{"compound": "SrPbZnO2ICl", "space_group": "Cm, #8", "method": "HSE06", "average nearest-neighbor distance at the 2-coordinate Zn site [Å]": 1.834}